First-principles data

[LDA] Cs₂Hg₂Br₂I₃Cl (Pm), -1.6% uniaxial strain along [001] (remark: doubtful): hole mass (harmonic mean over directions) = 1.820 m_e
[rVV10] C₁₂H₁₆CdN₂S₈ (C2/m), -1.6% biaxial strain in the (010) plane (remark: doubtful): hole mass (harmonic mean over directions) = 2.573 m_e
[rev-vdW-DF2] GeSn₂Zn₃O₆ (P4mm): hole mass (harmonic mean over directions) = 0.872 m_e
[rSCAN] Ba₂LaTaO₆ (R3̄), at 6 GPa: hole mass (harmonic mean over directions) = 1.483 m_e
[PBEsol] Cu₂HgZrS₂Te₂ (C2), -0.75% uniaxial strain along [001] (remark: doubtful: the gap is so narrow that the bands may be inverted): hole mass (harmonic mean over directions) = 0.531 m_e
[r2SCAN] CdPb₃S₃Se (R3m): hole mass (harmonic mean over directions) = 0.326 m_e
[PBEsol] lithium orthoniobate (P2/c) (remark: doubtful): hole mass (harmonic mean over directions) = 1.814 m_e
[rev-vdW-DF2] Ac₄SiGeI₄ (P2/m), +2.4% biaxial strain in the (001) plane, other dimensions held (remark: doubtful): hole mass (harmonic mean over directions) = 0.513 m_e
[rVV10] CH4N2Se (P-421m) (remark: doubtful): hole mass (harmonic mean over directions) = 2.028 m_e
[rVV10] C₁₀H₈I₂N₂Pt (C2/c), at 4 GPa (remark: doubtful): hole mass (harmonic mean over directions) = 2.098 m_e
[PBEsol] MgZrTe₂ (P6₃/mmc) (remark: doubtful: the gap is so narrow that the bands may be inverted): hole mass (harmonic mean over directions) = 0.791 m_e
[GLLB-SC] HfZrMo₄O₁₆ (C2), at 5 GPa: hole mass (harmonic mean over directions) = 2.129 m_e
[r2SCAN] NaCaInF₆ (P3) (remark: doubtful): hole mass (harmonic mean over directions) = 6.179 m_e
[r2SCAN] SrPb₂Te₃ (P3̄m1): hole mass (harmonic mean over directions) = 0.267 m_e, shear modulus (Hill average) = 23.58 GPa, Young's modulus (Hill average) = 59.01 GPa, elastic constant C11 = 68.77 GPa, elastic constant C12 = 18.88 GPa
[HSE06] C₁₂H₁₂F₁₂ (P1̄) (remark: doubtful): hole mass (harmonic mean over directions) = 6.606 m_e
[WC] CsKSn₂As₂ (P3m1): hole mass (harmonic mean over directions) = 0.277 m_e
[PBEsol+D3] krypton (Fm3̄m), at 6 GPa (remark: doubtful): hole mass (harmonic mean over directions) = 0.954 m_e
[r2SCAN] gallium phosphate (C2/m) (remark: doubtful): hole mass (harmonic mean over directions) = 4.378 m_e
[PBEsol] HgBe3S3Te (P3m1): hole mass (harmonic mean over directions) = 0.335 m_e
[r²SCAN-L] LiAg₂SbCl₆ (R3) (remark: doubtful): hole mass (harmonic mean over directions) = 2.386 m_e
[r2SCAN] Ba₂PbGe₂O₇ (I4/mmm), at 10 GPa: hole mass (harmonic mean over directions) = 1.152 m_e
[r²SCAN+D3(BJ)] C2HCl5 (Pnma), at 1.5 GPa: hole mass (harmonic mean over directions) = 2.719 m_e
[r2SCAN] GaAlN2 (Cm), -0.75% biaxial strain in the (100) plane: hole mass (harmonic mean over directions) = 0.646 m_e, energy relative to the unstrained cell = 1.945 meV/atom, mean in-plane stress, positive in tension = -3.622 GPa
[PBEsol] Be3HgS4 (P-43m): hole mass (harmonic mean over directions) = 0.542 m_e, shear modulus (Hill average) = 39.99 GPa, Young's modulus (Hill average) = 103.9 GPa, elastic constant C11 = 126.3 GPa, elastic constant C12 = 66.07 GPa